According to rev-vdW-DF2, the (100) surface of La2Ru2Al (space group Immm) (4.0 Å film) (remark: doubtful: it includes the strain energy of another functional's geometry) has a surface energy of 1.21 J m⁻².

According to MACE-MPA-0 (machine-learned potential), the (10-10) surface of Sc2HfB6 (space group P6/mmm) (9.4 Å film) has a surface energy of 2.69 J m⁻².

At the HSE06 level, GaZnCuSe3 (010) (space group No. 8) (7.9 Å slab) shows a surface energy of 0.33 J m⁻².

According to r2SCAN, SnAgSc (10-10) (space group No. 186) (11.8 Å slab) has a surface energy of 1.35 J m⁻².

At the AM05 level, scheelite-type calcium molybdate (101) (space group No. 88) (9.5 Å slab) (remark: doubtful: it includes the strain energy of another functional's geometry) shows a surface energy of 0.59 J m⁻².

According to HSE06, the (001) surface of LaNi4In6 (space group I-42m) (14.2 Å film) (remark: doubtful: it includes the strain energy of another functional's geometry) has a surface energy of 1.37 J m⁻².

According to MACE-MPA-0 (machine-learned potential), the (001) surface of RuInO4 (space group P2/c) (5.2 Å film) (remark: not the ground state) has a surface energy of 0.84 J m⁻².

According to PET-OMat-S (machine-learned potential), the (10-10) surface of ZrNb2CN2 (space group P-3m1) (10.9 Å film) has a surface energy of 2.10 J m⁻².

At the r2SCAN level, the (10-10) surface of K2Mg2Si2O7 (space group P-31m) (8.8 Å film) shows a surface energy of 0.83 J m⁻².

According to PBEsol, Rh3IrMg4 (10-10) (space group No. 166) (6.3 Å slab) has a surface energy of 2.01 J m⁻².

At the HISS level, Ni2PtFe2Mn (110) (space group No. 99) (7.4 Å slab) (remark: not the ground state; doubtful: it includes the strain energy of another functional's geometry) shows a surface energy of 1.53 J m⁻².

According to r2SCAN, NiPdGe (10-10) (space group No. 189) (5.4 Å slab) has a surface energy of 1.61 J m⁻².

According to r2SCAN, AuPd3Cr (001) (space group No. 15) (6.8 Å slab) (remark: not the ground state; doubtful: it includes the strain energy of another functional's geometry) has a surface energy of 1.33 J m⁻².

At the PBEsol level, Sn2Mg (001) (space group No. 12) (8.6 Å slab) shows a surface energy of 0.42 J m⁻².

According to r²SCAN+rVV10, In4Rh (001) (space group No. 123) (17.9 Å slab) (remark: doubtful: it includes the strain energy of another functional's geometry) has a surface energy of 0.76 J m⁻².

According to BEEF-vdW, AlZr2Si2 (100) (space group No. 71) (3.9 Å slab) (remark: doubtful: it includes the strain energy of another functional's geometry) has a surface energy of 1.83 J m⁻².